At the MACE-MPA-0 (machine-learned potential) level, BiScZr (P4/nmm) (remark: without LO-TO splitting) shows a top zone-centre optical mode of 200 cm⁻¹.

According to rVV10, WMo2S4Te2 (Cm) (remark: without LO-TO splitting) has a top zone-centre optical mode of 402 cm⁻¹.

According to DFT (PBEsol), Au8SnZn2 (C2/m) (remark: without LO-TO splitting) has a top zone-centre optical mode of 170 cm⁻¹.

At the DFT (PBEsol) level, InLa2Zn (P4/mmm) (remark: without LO-TO splitting) shows a top zone-centre optical mode of 118 cm⁻¹.

According to MACE-MPA-0 (machine-learned potential), Zr3Ti3SiAs2 (P-62m) (remark: without LO-TO splitting) has a top zone-centre optical mode of 403 cm⁻¹.

According to DFT (PBEsol), BaCa2Mg (P4/mmm) (remark: without LO-TO splitting) has a top zone-centre optical mode of 186 cm⁻¹.

According to MACE-MPA-0 (machine-learned potential), RuTa5 (C2/m) (remark: without LO-TO splitting) has a top zone-centre optical mode of 184 cm⁻¹.

According to SevenNet-0 (machine-learned potential), ZrTiMoPd (F-43m) (remark: without LO-TO splitting) has a top zone-centre optical mode of 153 cm⁻¹.